[r2SCAN] Co7 Mo3 Ti1 W2 (space group R3m, No. 160): enthalpy of formation = 0.03 eV/atom
[RPA@PBEsol] C2 N2 Ti1 W3 (space group P3m1, No. 156) (remark: doubtful: it includes the strain energy of another functional's geometry): enthalpy of formation = -0.35 eV/atom
[r2SCAN] Ca1 Co4 N4 Sr1 (space group I422, No. 97): enthalpy of formation = -0.33 eV/atom
[SOGGA] Ga1 Mn6 Sn1 (space group P4/mmm, No. 123) (remark: not the ground state; doubtful): enthalpy of formation = 0.04 eV/atom
[HSE06] Ba4 Cd1 Mg3 (space group P4/mmm, No. 123): enthalpy of formation = -0.12 eV/atom
[mBEEF] Ag2 Mg1 Se4 Si1 (space group I-42m, No. 121): enthalpy of formation = -0.57 eV/atom
[r2SCAN] BeHg3S4 (space group P-43m): enthalpy of formation = -0.41 eV/atom
[MACE-MPA-0 (machine-learned potential)] In2 Pd1 (space group I4/mcm, No. 140): enthalpy of formation = -0.40 eV/atom
[vdW-DF-C09] Co2 Mn1 Ni5 (space group Cmmm, No. 65) (remark: doubtful: it includes the strain energy of another functional's geometry): enthalpy of formation = 0.00 eV/atom
[MS0] Ga5 Pt1 U1 (space group P4/mmm, No. 123): enthalpy of formation = -0.45 eV/atom
[PBEsol] Cl6 Ti1 Y1 (space group Fm-3m, No. 225): enthalpy of formation = -1.88 eV/atom
[r2SCAN] Li2SnI4 (space group P1), P1 order with 38% unlike pairs (remark: doubtful: it includes the strain energy of another functional's geometry): enthalpy of formation = -1.12 eV/atom
[PBEsol] B4 Fe3 Mo1 (space group Cc, No. 9): enthalpy of formation = -0.39 eV/atom
[MS1] O6 Sc1 Y3 (space group R3, No. 146) (remark: doubtful: it includes the strain energy of another functional's geometry): enthalpy of formation = -3.71 eV/atom
[PBEsol] LiNbO3-type TiNiO3 (remark: not the ground state): enthalpy of formation = -2.17 eV/atom [observed: TiNiO3 (R-3): formation enthalpy -1202.4 kJ/mol, or -2.4924 eV/atom (298 K)]
[r2SCAN+rVV10] Al1 Au1 Cu2 (space group F-43m, No. 216) (remark: doubtful: it includes the strain energy of another functional's geometry): enthalpy of formation = -0.22 eV/atom